alpha-quartz silica, P incorporated on the O sublattice (P_O), total magnetic moment 1 μB for q = +4 and 0 μB for q = +3, metastable configuration at q = +4; HISS (remark: it has rearranged away from the named sites; one charge is never the lowest (negative U); an unsure charge correction; one vibration describes it poorly; such barriers missed their lab check, and real ones can be far lower); Marcus-theory energy barrier to electron capture, initial charge +4 2.40 eV; classical thermal barrier for hole capture from the 1D configuration-coordinate model, starting charge state +3 0.46 eV; ΔEb for h⁺ capture (Marcus), initial charge state +3 0.16 eV
isolated neutral K–Hg atom pair, potassium projectile, mercury target at rest, energies in the laboratory system, classical scattering by the repulsive branch of the lowest state identified; scalar-relativistic r2SCAN (remark: not checked against measurements); cross-section for nuclear stopping at an energy of 119 eV 152 eV Å²; cross-section for nuclear stopping at an energy of 358 eV 278 eV Å²; cross-section for nuclear stopping at an energy of 1195 eV 505 eV Å²; cross-section for nuclear stopping at an energy of 3585 eV 787 eV Å²
H atom transfer from adsorbed CH2NH to the Al-terminated Al3Ta(110) surface, leaving CH2N*; rev-vdW-DF2 (remark: this method missed its lab check); activation energy from the adsorbed reactant 1.28 eV; ETS − E(gas-phase reactant) -0.30 eV
the aqueous cleavage of the As-O bond of As(OH)2-OAs(OH)2 (a cluster model of the native oxide of a III-V compound of As) by H3PO4, 3 further explicit waters, etchant at 1 mol/L, direct path with no adduct; ωB97M-V/C-PCM//B3LYP-D4 (remark: this method missed its lab check); ΔG‡ at 25 °C (maximum rise in G from the reactants or any prior minimum) 60.9 kJ/mol; log₁₀(k_TST/s⁻¹) per bond (25 °C, [etchant] = 1 M) 2.1